Computed values

crystal & symmetry & theory & shear modulus [GPa] & Young's modulus [GPa] \\
\hline
Ga7Ru8V7 & Cmmm & LDA & 102 & 264 \\